formula & space group & theory & E$_{form}$ [eV per atom] \\
\hline
ZrTa2B6 & P6/mmm & r2SCAN meta-GGA & -0.82 \\
Mg4As2O9 & P-3c1 & r2SCAN meta-GGA & -2.27 \\
Pd3P & Pnma & r2SCAN meta-GGA & -0.51 \\
TiIr$_{5}$Si & P4/mmm & r2SCAN meta-GGA & -0.60 \\